| Formula | Symmetry | Method | avg. distance from Bi to its 8 NNs [Å] |
|---|---|---|---|
| Hf2Cu2GeSiBiSb | I2_12_12_1, #24 | DFT-r2SCAN | 2.838 |